Calculated properties

When Sc₄Se₃S (R-3m, No. 166) is calculated with r²SCAN, from the optical spectrum, the Drude plasma frequency is 3.83 eV. We ran DD-r²SCANH with spin-orbit coupling on Ti₃Pb₂O₈ (Cm, No. 8) and found that its calculated band gap E_g is 3.3 eV. We ran Boltzmann equation in PET-OMAD, on a structure that the potential relaxed and DFT didn't on Sn₅Se₇ (P2₁/m, No. 11) (temperature: 300) and found that its mean lattice thermal conductivity κ_L at 300 K (BTE, machine learning potential) is 0.92 W/(m K), its κ_ph at 300 K along the most thermally conductive direction, from the BTE using a machine learning potential (MLP) is 1.53 W/(m K), its lowest directional lattice thermal conductivity at 300 K from the Boltzmann transport equation with a machine-learning interatomic potential is 0.44 W/(m K), its ratio of κ_L along the most conductive direction to that along the least conductive at 300 K (Boltzmann transport, ML interatomic potential) is 3.47, its directionally averaged lattice thermal conductivity κ_L of the isotopically pure crystal at 300 K from the phonon BTE with an ML potential is 0.92 W/(m K) and its phonon ⟨Γ/ω⟩ at 300 K (MLIP, BTE) is 2.90 %. We ran DFT (r2SCAN) on Li₂Si₂O₅ (Pbcn, No. 60) (temperature: 300) and found that its isotopically pure average lattice thermal conductivity at 300 K (r2SCAN, BTE) is 8.19 W/(m K), its four-phonon contribution to the total scattering rate of heat-carrying phonons at 300 K (BTE, r2SCAN) is 15.5 % and its κ-weighted median phonon MFP (r2SCAN, BTE, 300 K) is 57.3 nm. When Sc₈C₄N (R-3m, No. 166) is calculated with DFT (r2SCAN), the largest atom-resolved magnetic moment is 0.05 Bohr magnetons, the net magnetization is 0.06 T and the spin polarization ratio at the Fermi energy (absolute value) is 52 %. We ran derived from AMSET without the carriers' screening of phonons (r²SCAN's bands fitted to HSE06's, with spin-orbit coupling), and from the phonons' Boltzmann equation (r²SCAN+rVV10) on TaI2Cl2 (Immm) and found that its maximum p-type thermoelectric figure of merit at 900 K (κ_L scaled from 300 K) is 0.115. When InCa₂N (Cmcm, No. 63) is calculated with linear response in r²SCAN, the λ_e-ph is 0.87. When La2GaN3 (C2/c) is calculated with HSE06, on the structure from r²SCAN, the high-frequency dielectric constant (HSE06) is 7.05. When Fe2Ga3Ge (Fd-3m) is calculated with DFT (r2SCAN), the shear modulus of elasticity is 53 GPa and the Young's modulus E is 133 GPa. When In₃AgAs₂S₂ (P-4m2, No. 115) is calculated with r²SCAN+rVV10, quasi-harmonic to first order, the axial thermal expansivity (1/c)(dc/dT) at 300 K from the r2SCAN meta-GGA is 3.1 ×10⁻⁶ K⁻¹. We ran harmonic phonons in HSE06 (as a correction to r²SCAN's) on SrTm2O4 (Pnma) and found that its HSE06 rms displacement of O along one axis at 298 K is 0.078 Å and its O-projected mean phonon frequency ⟨ω⟩ from HSE06 is 388 cm-1. We ran DFT (r2SCAN) on Y3SiSe2 (Immm) and found that its compression modulus is 76 GPa. When FeLiAs (P4/nmm, No. 129) is calculated with DFT (r2SCAN), the ρ is 4.84 g cm⁻³, the energy relative to competing phases is -11 meV/atom, the cohesive energy of the solid is 3.53 eV/atom and the total DOS at the Fermi energy is 0.08 per eV per atom. We ran optB86b-vdW on 1T-HfSe2 (P-3m1) and found that its formation energy is -1.3 eV/atom. We ran r²SCAN+D4 on the (021) surface of Ge₅Te₆ (C2/m, No. 12) (remark: perhaps lowered by a distortion) and found that its surface energy γ is 0.3 J/m2. When ThRbF₅ (Pbcm, No. 57) is calculated with DFT (r2SCAN), the average volume per atom is 17 Å³/atom.